PBEsol gives Si: the Si(001) surface with 1 Al and 2 O added, structure da896a an energy from the start of -1.54 eV.

PBEsol predicts that HfO2: monoclinic HfO2 with 4 O added, structure 57fcce has an energy from the start of -0.11 eV.

PBEsol gives In2O3: In2O3 with 2 F and 1 H added, in charge state −1, structure b22f53 an energy from the start of -0.37 eV.

PBEsol gives Al2O3: α-Al2O3 with 3 H added, in charge state +1, structure eae4ed an energy from the start of -0.36 eV.

PBEsol predicts that Ge: germanium with 2 O and 1 Si added, structure aacc6d has an energy from the start of 0.04 eV.

r²SCAN predicts that SiO2: α-quartz with 2 B and 3 O added, in charge state −2, structure 8ac648 has an energy from the start of -1.36 eV.

PBEsol predicts that SiC: 4H-SiC with 2 C and 3 O added, in charge state −1, structure 003beb has an energy from the start of 0.00 eV.

PBEsol gives ZrO2: monoclinic ZrO2 with 3 O removed, in charge state +1, structure 5a2b0f an energy from the start of -0.17 eV.

PBEsol gives TiN: the TiN(001) surface with 3 Al added and 1 N removed, structure 70831b an energy from the start of -0.40 eV.